Computed values

At the r2SCAN+rVV10//rev-vdW-DF2 level, the sublimation 1/4 Cu4(C6H14PSe2)4(s) → CuC6H14PSe2(g) (C6H14PSe2 has SMILES CC(C)P(=[Se])([Se-])C(C)C) (molecular crystal, space group P21/c, 4 formula units per primitive cell) (remark: the same calculation in rev-vdW-DF2 missed its lab check on differences between like compounds) shows a static sublimation energy (no vibrations) of 222.1 kJ/mol and a sublimation enthalpy at 298 K (estimated as the static energy minus 2RT) of 217.1 kJ/mol.
According to HISS, an O vacancy with added N near the interface of amorphous HfO2 on amorphous In3GaZn2O8 (0.5 Å into the amorphous In3GaZn2O8 from interface 2) (remark: one site in one model; shallow levels aren't counted; the defect moves or rebonds away from this site; includes a wider rearrangement of the stack; a more oxidized form may be more stable) has a stable charge with the Fermi level at the VBM of amorphous In3GaZn2O8 of 5 e.